Calculated properties

Q: What does ωB97M-V/SMD//B3LYP-D4 give for the aqueous cleavage of the Ta-O bond of TaO(OH)2-OTaO(OH)2 (a cluster model of Ta2O5) by OH⁻ (6 further explicit waters, etchant at 1 mol/L, hydrolysis) (remark: this method missed its lab check; the change with temperature is unreliable; the metal has fewer neighbors than in many solids, so may react far more easily than its film; the metal may hold too few waters; ωB97M-V's barriers on metals are below measured ones; forms with a further bridge, which can be much lower, were left out)?
A: The ΔG‡(80 °C, largest rise from reactants or any earlier minimum) is 59.3 kJ mol⁻¹ and the log10 of the Eyring rate constant per bond (s⁻¹) at 80 °C and 1 M etchant is 4.1.